Computed values

intermetallic HfIr$_5$Al$_4$ (P4/mmm, #123) by PBEsol (remark: without LO-TO splitting) → ω$_{max}$(Γ) 438 cm^-1
Rb$_2$SCl$_6$ (Fm$\bar{3}$m, #225) by HSE06 → calculated bandgap 2.86 eV
Y$_2$ScGaN$_4$ (yttrium scandium gallium nitride) (R3m, #160) by PBEsol → average volume per atom 12.3 Å^3/atom
cubic perovskite BaNbO$_3$ by PET-OMAD-S (machine-learned potential) → polycrystalline longitudinal sound velocity 6.634 km/s, isotropic aggregate V$_S$ 3.660 km/s, Debye temperature (elastic) 508.9 K